Simulation summary

[HSE06 on r2SCAN geometries] In-Ga-Zn oxide (amorphous, 1:3:6 metal atomic ratio), O atom (bonded to 1 Ga and 3 Zn; 2.73 Å from the defect) at an O vacancy (charge +2; the missing O was bonded to 1 Ga and 3 Zn; nearest metals Zn at 1.9 Å, Zn at 2.4 Å, Ga at 2.8 Å, Zn at 3.0 Å and Zn at 3.1 Å) (remark: such values missed their lab check; a learned potential made the glass): electric quadrupole coupling constant C_Q of the O-17 nucleus = 4.93 MHz
[vdW-DF2] 3-hexyne adsorbed on Ru(0001), with a quarter layer of O in hcp hollows (2×2), adsorbed without dissociation, 0.99/nm²: shortest interfacial C-Ru bond, adsorbate C to substrate Ru = 2.12 Å
[PBEsol on HSE06 geometries] C (Fd-3m), interstitial C next to interstitial C, charge -1, spin 1/2, about C1 symmetry, nucleus: C with 4 C at 1.53 to 1.55 Å, 2.4 Å from the atom with the most spin: carbon-13 contact hyperfine coupling = 31.2 MHz, ¹³C anisotropic hyperfine parameter b (A∥ = a + 2b) = 1.48 MHz, net unpaired spin inside the atomic Voronoi polyhedron = 0.020 electrons
[ωB97M-V/SMD//B3LYP-D4] the aqueous oxidation of the Si-Si bond of SiH2-SiH2 in the ring SiH2(SiH2)3 (a cluster model of amorphous silicon) by HO2⁻, 3 further explicit waters, etchant at 1 mol/L, a second alternative to the lowest path found, multistep oxidation (remark: this method missed its lab check): Gibbs free energy barrier at 25 °C (largest rise from the reactants or any preceding minimum) = 45.8 kJ/mol
[hybrid DFT (HSE06)] GeSi3 (P-4m2), Cu on Si's site, an ordered alloy, on the 2g site with 2 Si + 2 Ge neighbours at a mean 2.38 Å (remark: a further charge may be stable; this method missed its lab check): maximum stable charge state = 0.00 e
[DFT (r2SCAN)] low-density non-crystalline InGaZnO4 (mass density 5.53 g/cm³), O atom (bonded to 1 In, 1 Ga and 1 Zn; 2.51 Å from the defect) at interstitial H (charge +1; as a hydroxyl; nearest metals Zn at 2.4 Å, Ga at 2.6 Å, Ga at 2.6 Å, In at 3.1 Å and Zn at 3.2 Å) (remark: such values missed their lab check; a learned potential made the glass): electric quadrupole coupling constant C_Q of the O-17 nucleus = -4.37 MHz, EFG tensor asymmetry = 0.75
[scalar-relativistic CCSD(T)] neutral Br atom interacting with a neutral Au atom in vacuum, lowest electronic state found, relative to the separated-atom limit (remark: not checked against measurements): interatomic potential energy U(r) at r = 0.5 Å = 3271.3 eV, interatomic potential energy U(r) at r = 0.8 Å = 601.6 eV, interatomic potential energy U(r) at r = 0.9 Å = 369.0 eV, interatomic potential energy U(r) at r = 1 Å = 227.2 eV, interatomic potential energy U(r) at r = 1.1 Å = 141.0 eV, interatomic potential energy U(r) at r = 1.2 Å = 88.22 eV
[DFT (r2SCAN)] indium zinc oxide (amorphous, 1 In per 1 Zn), O atom (of a hydroxyl; neighbours Zn at 2.02 Å (which has 4 O), In at 2.19 Å (6 O); H at 0.993 Å; 0.99 Å from the defect) at interstitial H (charge -1; as a hydroxyl; nearest metals Zn at 2.5 Å, Zn at 2.5 Å, Zn at 2.6 Å, In at 2.6 Å and In at 2.6 Å) (remark: such values missed their lab check; a learned potential made the glass; metals trap two of the electrons, and in HSE06 such forms are almost never as stable as charge +1): electric quadrupole coupling constant C_Q of the O-17 nucleus = -5.62 MHz, EFG tensor asymmetry = 0.53
[optB88-vdW//rev-vdW-DF2] surface reaction between Zn(C2H5)2F* and MoO2F* giving MoO2(C2H5)F* and Zn(C2H5)F* on molybdenum (110) (remark: the same calculation in rev-vdW-DF2 missed its lab check; a bond is so stretched that an adsorbate may be little more than its pieces; the barrier may be far too high, as the path may not begin at the reactant's lowest pose; only an estimate, as no saddle converged): transition-state energy relative to the separately adsorbed reactants = 1.10 eV
[r2SCAN+rVV10] tetragonal (P42/nmc) ZrO2 with Si on 6.25% of the cation sites, clamped to the polar phase's (111) plane at -2% biaxial strain, in its own lowest orientation, one quasi-random Zr30Si2O64 cell: volume per cation = 33.39 Å³, mean in-plane stress (tensile positive) = -1.3 GPa
[ωB97X-D3(BJ)] gas-phase ligand-exchange TS for MoCl5 + SiH(CH3)3 → MoHCl4 + SiCl(CH3)3, doublet reaction channel: absolute frequency of the imaginary mode = 140 cm-1, length of the additional Mo-Si bond between the two reactants = 3.23 Å, bond order (Mayer) of the additional Mo···Si bonding interaction between the reactants = 0.19, Hirshfeld partial charge summed over the first reactant's atoms = -0.15 e, net unpaired spin population on the atoms from the first reactant = 1.01
[DFT (r2SCAN)] interstitial H in a non-crystalline In-Ga-Zn mixed oxide (In:Ga:Zn = 2:3:1 by moles of metal), q = -1, O–H group with O–Ga = 1.87 Å, O–In = 2.26, 2.45 Å, H···O = 1.5 Å to the next O (remark: a learned potential made the glass; this method's wavenumbers just missed their lab check): harmonic O–H stretch wavenumber = 2448 cm-1, oxygen–hydrogen bond length = 1.032 Å, net charge on H by Bader partitioning = 0.63 e